According to ωB97M-V//ωB97X-D3(BJ), gaseous AsI2 (name: arsenic diiodide) (remark: not checked against measurements) has a vertical ionization energy of 8.16 eV and an adiabatic ionization energy of 8.12 eV.
At the transition-state theory on r2SCAN+rVV10 level, the reaction SiMe2(NMe2)2 → C6H17N2Si* + H* (by C-H scission; SiMe2(NMe2)2 = bis(dimethylamino)dimethylsilane) on clean Ru(0001) (1.01 nm² supercell, gas pressure 10 Pa) (remark: this method missed its lab check on sticking probabilities) shows a Arrhenius activation energy of the reaction from the adsorbed state (250 °C) of 0.12 eV, a log10 of the prefactor of the reaction from the adsorbed state in s⁻¹ (250 °C) of 12.3, a log10 of the rate constant of the reaction from the adsorbed state in s⁻¹ (250 °C) of 11.1, a log10 of the reverse rate constant in s⁻¹ (250 °C) of 4.5 and a log10 of the reaction probability per collision (250 °C) of 0.0.
According to DFT (LDA), B-doped rocksalt AlN with 16.7% of the cation sites substituted (σ = 0, single SQS configuration, Al₄₀B₈N₄₈) (remark: not checked against measurements) has a lattice constant a of 4.015 Å.
At the transition-state theory on r2SCAN+rVV10 level, the reaction Mo(CO)6 → Mo(CO)5* + CO* at a full inhibitor layer of methanesulfonic acid (bound by MeSO3H → CH3SO3* + ½ H2; 6.1 per nm²) on bare W(110) (1.48 nm² cell, gas at 10 Pa) (remark: not checked against measurements; from a constrained structure, not a true saddle; with estimated vibrations) shows a log10 of the prefactor of the reaction from the adsorbed state in s⁻¹ (250 °C) of 10.0 and a log10 of the rate constant of the reaction from the adsorbed state in s⁻¹ (250 °C) of -62.7.
At the DFT (r2SCAN) level, a Ga atom (bonded to 4 O; 2.10 Å from the defect) at an O vacancy (charge +2; the missing O was bonded to 4 Ga; nearest metals Ga at 2.1 Å, Ga at 2.1 Å, Ga at 2.1 Å, Ga at 2.2 Å and Ga at 3.3 Å) in amorphous indium-gallium oxide (1:2 In:Ga) (remark: not checked against measurements; a learned potential made the glass; without the cell's charged background, about 0.2 eV higher per unit of positive charge; with the core hole its sign may differ) shows an initial-state Ga 1s binding-energy shift (relative to its element's mean in the defect-free film) of 0.40 eV and an initial-state Ga 1s binding-energy shift (relative to the same atom without the defect) of 0.45 eV.
According to RPBE, diffusion of the Al self-interstitial in bulk RhAl (remark: the same calculation in r2SCAN missed its lab check) has a migration barrier of 0.18 eV.
According to transition-state theory on rev-vdW-DF2//r2SCAN+rVV10, the reaction Ru(EtCp)2 → C14H17Ru* + H* (by C-H scission, and then H2O leaves to the gas; Ru(EtCp)2 = bis(ethylcyclopentadienyl)ruthenium) at a full inhibitor layer of acetic acid (bound by AcOH + OH* → C2H3O2* + H2O; 5.7 per nm²), less one molecule per cell, on native oxide of Co metal (wurtzite CoO(0001) model, 5.7 bridging OH groups per nm²) (1.40 nm² supercell, gas pressure 10 Pa) (remark: not checked against measurements; this method nearly closes the oxide's gap; with estimated vibrations) has a log10 of the net rate per site in s⁻¹, ignoring competing reactions (150 °C) of -20.1, a log10 of the net rate per site in s⁻¹, ignoring competing reactions (250 °C) of -15.7 and a log10 of the net rate per site in s⁻¹, ignoring competing reactions (350 °C) of -12.7.
At the rev-vdW-DF2 level, Ni_5 cluster on monolayer MoSe₂ (most stable structure located, not reacted with the substrate) (remark: the same calculation in r2SCAN+rVV10 missed its lab check; rests on an intact structure that is metastable against reacting with the surface; the program warned about an electronic state) shows a binding energy per atom against free atoms (positive if bound) of 3.12 eV.
According to HSE06 ΔSCF on r2SCAN geometries, a metal with a share of the trapped electrons at interstitial H (charge -1; with two electrons trapped on metals) in amorphous indium-gallium oxide (3:1 In:Ga) (remark: not checked against measurements; a learned potential made the glass; most sites may ionize in a larger cell; some sites aren't minima in HSE06; some sites include a lasting rearrangement of the glass; most sites are probably less stable than at charge +1) has a scatter (1σ) of the core-level In 3d binding-energy shift (over 25 sites where that is In) of 0.29 eV.
At the DFT (r2SCAN) level, InAs (F-43m) with a substitutional zinc concentration of 1.1×10²¹ cm⁻³ (6.25% of the indium sublattice) (periodic dopant array, charge state q = 0, cell fixed to the undoped r2SCAN+rVV10 lattice, no SOC) (remark: not checked against measurements) shows a dopant scattering potential for holes (rms matrix element times cell volume, between states 0.73 Å⁻¹ apart and 0.26 eV from the band edge) of 36 eV Å³.
At the PBE0-D3(BJ)//ωB97X-D3(BJ) level, the gas-phase dissociative electron attachment e⁻ + SeCl(NEtMe) → Se(NEtMe)⁻ + Cl (remark: not checked against measurements) shows a thermochemical threshold energy at 0 K of 1.23 eV.
At the hybrid DFT (HSE06) level, substitutional P on the Ga site in ZnInGaO₄ (R3m) shows a distance from the P atom to its nearest neighbour, O (charge +2) of 1.61 Å and a displacement of the P atom from the lattice site (charge +2) of 0.03 Å.
At the r2SCAN+rVV10 level, the reaction Ru(tmm)(CO)3 → Ru(tmm)(CO)2* + CO (Ru(tmm)(CO)3 = tricarbonyl(trimethylenemethane)ruthenium) at a full inhibitor layer of acetylacetone (enol) (bound by Hacac + OH* → C5H7O2* + H2O; 3.1 per nm²) on amorphous Ta2O5 with 4.7 OH per nm² (1.27 nm² cell) (remark: not checked against measurements; one patch of a glass that a learned potential made; the slab has a lower form) shows a reaction energy (from the separated reactants to the adsorbed products) of 0.79 eV and a reaction energy (from the separated reactants to the separated products) of 0.87 eV.
According to RPBE-D3//r2SCAN+rVV10, SiF4 adsorbed on a free monolayer of MoS2 (coverage 0.72 per nm², intact) (remark: not checked against measurements) has an adsorption energy (negative if bound) of -0.23 eV.
According to transition-state theory on r2SCAN+rVV10, Ir/WC(0001) (W-terminated, clean), single adatom (remark: this method missed its lab check on barriers; the search for paths was incomplete; a saddle lies slightly off the traced path) has a rate per path of hopping in the easiest direction (25 °C) of 0.064 s⁻¹, a rate per path of hopping in the easiest direction (100 °C) of 35 s⁻¹, a rate per path of hopping in the easiest direction (250 °C) of 45000 s⁻¹ and a rate per path of hopping in the easiest direction (400 °C) of 2.4e+06 s⁻¹.
At the r2SCAN+rVV10 level, Mg on B's site in h-BN (P63/mmc) (remark: the spin is unsure) shows a unpaired electrons (charge +1) of 2, a unpaired electrons (charge 0) of 1, a unpaired electrons (charge -1) of 0.0, a local moment on the Mg atom (charge +1, in its PAW sphere) of 0.00 μB and a local moment on the Mg atom (charge 0, in its PAW sphere) of 0.00 μB.
According to harmonic transition-state theory on optB88-vdW//rev-vdW-DF2, the reaction Al(CH3)2* → Al(CH3)* + CH3* on Al/Sc-terminated Al3Sc(111) (remark: the same calculation in rev-vdW-DF2 missed its lab check on barriers) has a log10 of the forward rate constant in s⁻¹ (200 °C) of 3.3, a log10 of the forward rate constant in s⁻¹ (300 °C) of 4.9, a log10 of the forward rate constant in s⁻¹ (400 °C) of 6.0 and a log10 of the backward rate constant in s⁻¹ (300 °C, per site at unit coverages) of 5.5.
At the CCSD(T)//ωB97X-D3(BJ) level, the gas-phase dissociative ionization e⁻ + AsMe2(NHMe) → AsMe(NHMe)⁺ + CH3 + 2 e⁻ (remark: not checked against measurements) shows a thermochemical threshold energy at 0 K of 9.13 eV.
At the hybrid DFT (HSE06) level, Na on W's site in free-standing monolayer 2H-WS2 (remark: the spin is unsure; such sites, shapes and spins missed their lab check) shows a net spin moment (charge -1) of 2 μB.
According to HSE06 on r2SCAN geometries, a Ga atom (neighbours O at 1.95, 1.96, 1.97, 2.01 and 2.05 Å; H at 1.81 Å; nearest metal In at 3.12 Å; 1.81 Å from the defect) at interstitial H (charge -1; as H on metal; nearest metals Ga at 1.8 Å, In at 1.8 Å, In at 2.9 Å, Ga at 3.0 Å and Ga at 3.3 Å) in amorphous indium-gallium oxide (2:1 In:Ga) (remark: such values missed their lab check; a learned potential made the glass; usually not the lowest form at this charge) has a quadrupole coupling C_Q of ⁷¹Ga of 12.8 MHz and a field-gradient asymmetry η of 0.85.
According to transition-state theory on r2SCAN+rVV10, Hf(NO3)4 adsorbed on a-HfO₂ with a surface OH coverage of 6.7 per nm² (surface cell area 1.19 nm²) (remark: not checked against measurements; a lower, reacted state exists; one patch of a glass that a learned potential made) has a Arrhenius activation energy of molecular desorption (250 °C) of 2.43 eV, a log10 of the prefactor of molecular desorption in s⁻¹ (250 °C) of 20.7, a log10 of the rate constant of molecular desorption in s⁻¹ (150 °C) of -8.3, a log10 of the rate constant of molecular desorption in s⁻¹ (250 °C) of -2.8, a log10 of the rate constant of molecular desorption in s⁻¹ (350 °C) of 1.0 and a log10 of the rate constant of molecular desorption in s⁻¹ (450 °C) of 3.7.
According to CCSD(T)//ωB97X-D3(BJ), gaseous GeI3 (name: triiodogermyl radical) (remark: not checked against measurements; probably a little low, as the bonds to iodine come out too short) has a vertical electron affinity of 2.98 eV and an anion vertical detachment energy of 4.04 eV.
According to ωB97M-V//r2SCAN+rVV10, the reaction La(acac)2* + Hacac(g) → La(acac)3* + H* (on O) at a top La atom (originally bonded to 6 O) on bare (0001) surface of hexagonal La₂O₃ (1.20 nm² supercell) (remark: not checked against measurements; a state may be metastable; crowded by its periodic images) has a reaction energy of the ligand's uptake of -2.33 eV.
According to r2SCAN+rVV10, the reaction O-SiMe3* + BCl3 → O-BCl2* + SiMe3Cl (inhibitor's displacement; following O-H* + SiMe3(NMe2) → O-SiMe3* + HNMe2; the grafted Si is bonded to one O of the surface) on OH-terminated α-cristobalite SiO₂(101), 4.9 single SiOH/nm² (1.63 nm² supercell) has a length of the new B-O bond in the product of 1.32 Å.
According to ωB97M(2)//PBE0-D3(BJ), the gas-phase reaction B(OiPr)3 + NH3 → B(NH2)(OiPr)2 + iPrOH (remark: not checked against measurements) has a reaction enthalpy at 298 K of 41.7 kJ/mol.
According to DFT (r2SCAN), wurtzite GaN with Ca on 4.17% of the cation sites and Ta on 2.08% of the cation sites (stress-free, one quasi-random Ga45Ca2TaN48 cell) (remark: the same calculation in r2SCAN+rVV10 missed its lab check) has an optical permittivity perpendicular to c of 5.50 and an optical permittivity along c of 5.67.
According to RPBE//rev-vdW-DF2, the reaction AlI* → Al* + I* on Al/Ni-terminated NiAl(110) (remark: this method puts whole depositions too far uphill) has a reaction energy (each species adsorbed separately) of 0.87 eV.
At the r2SCAN + T-matrix and Boltzmann transport level, interstitial Pt in diamond cubic Si (Fd-3m) (neutral, 1e20 defects/cm³) (remark: this method missed its lab check; rough, as an atom is too loosely held to be harmonic) shows a mean phonon-defect scattering rate from the force-constant change alone (1 THz) of 0.032 ns⁻¹, a mean phonon-defect scattering rate from the force-constant change alone (1.5 THz) of 0.18 ns⁻¹, a mean phonon-defect scattering rate from the force-constant change alone (2 THz) of 0.74 ns⁻¹, a mean phonon-defect scattering rate from the force-constant change alone (3 THz) of 73 ns⁻¹, a mean phonon-defect scattering rate from the force-constant change alone (4 THz) of 94 ns⁻¹ and a mean phonon-defect scattering rate from the force-constant change alone (6 THz) of 170 ns⁻¹.
At the DFT (r2SCAN) level, an O atom (neighbours Ga at 1.91 Å (which has 5 O), Ga at 1.92 Å (5 O), Zn at 2.02 Å (5 O); 2.94 Å from the defect) at an O vacancy (charge 0; the missing O was bonded to 2 Ga and 2 Zn; nearest metals Ga at 1.5 Å, Ga at 1.7 Å, Zn at 2.5 Å, Zn at 2.6 Å and Ga at 3.3 Å) in amorphous gallium-zinc oxide (5:1 Ga:Zn) (remark: not checked against measurements; a learned potential made the glass; with the core hole its sign may differ) shows an initial-state O 1s binding-energy shift (relative to its element's mean in the defect-free film) of -0.20 eV and an initial-state O 1s binding-energy shift (relative to the same atom without the defect) of -0.30 eV.
At the ωB97X-D3(BJ) level, the TS for the homogeneous vapor-phase exchange of ligands that converts RhCl(CO)₂ and SiH(CH₃)₃ into RhH(CO)₂ and SiCl(CH₃)₃ (2-step reaction in the singlet state, step 1) shows a Si-Cl distance (bond that the reaction forms) of 3.23 Å and a Si-Cl Mayer bond order (bond that the reaction forms) of 0.03.
At the DD-PBE0 on HSE06 geometries level, substitutional Mn on the Si site in 4H-SiC (4H polytype, charge -2, spin 5/2, on the hexagonal site of Si, about C3v symmetry, nucleus: Si with 4 C at 1.82 to 1.90 Å, 3.08 Å from the atom with the most spin, mean of 9 alike) shows a net spin on the atom (in its Voronoi cell) of 0.027 electrons.
At the ωB97M-V/SMD//B3LYP-D4 level, the first intermediate in the aqueous cleavage of the Ge-O bond of GeCl2(OH)-OGeH3 (a cluster model of GeO2) by H2O2 (keeping its O-O bond) (3 further explicit waters, etchant at 1 mol/L, associative path; at this point: adduct) shows a Ge-O Wiberg bond order (bond to the leaving group) of 0.72, an intrinsic atomic orbital charge on the central Ge of 1.43 e and an intrinsic atomic orbital charge on the leaving O of -0.90 e.